Sn6Ge3Pb2Si (#5) was studied in WC, where its density of states within about 0.4 eV of the Fermi level equals 0.150 states/eV per atom.
The V_N^0 defect in Zr3CN2 (#164) (simulation box of 24 atoms) was studied in GGA-PBEsol, where its density of states within about 0.4 eV of the Fermi level equals 0.297 states/eV per atom.
Within r²SCAN+SOC, Hf3ZrC4 (Pmmm) is found to have a density of states within about 0.4 eV of the Fermi level of 0.122 states/eV per atom.
Within GGA-PBE, the Ni_i^0 defect in τ-Ni23B6 (simulation box of 29 atoms) (remark: doubtful) is found to have a density of states within about 0.4 eV of the Fermi level of 1.007 states/eV per atom and a spin polarisation near the Fermi level of -2.58 %.
Within DFT-LDA, the Nb_Mo defect in TiMoSi4 (#22) (substitution level 1/6) is found to have a density of states within about 0.4 eV of the Fermi level of 0.361 states/eV per atom.
Within DFT-LDA, CuZnO2 (#156) is found to have a density of states within about 0.4 eV of the Fermi level of 0.684 states/eV per atom.
SrAlSi (#187) was studied in PW91, where its density of states within about 0.4 eV of the Fermi level equals 0.404 states/eV per atom.
Within GGA-PBE, Ba2LaCu2TaO8 (#123) is found to have a density of states within about 0.4 eV of the Fermi level of 0.162 states/eV per atom.